Simulation summary

Within TASK, S_O near the amorphous SiO₂/MoS₂ monolayer heterointerface (a-SiO₂ side, 7.0 Å from interface 2, site with 2 Si nearest neighbors) (remark: one site in one model; shallow levels aren't counted) is found to have a stable charge state across the band gap of monolayer MoS₂ of 0.00 e.
Within r²SCAN+rVV10, interstitial H near the interface of amorphous HfO2 on monolayer MoS2 (0.5 Å into the amorphous HfO2 from interface 2, bonded to 1 O at charge +1, bonded to 1 S at charge -1) (remark: one site in one model; shallow levels aren't counted) is found to have a stable charge state across the band gap of monolayer MoS₂ of 1 e.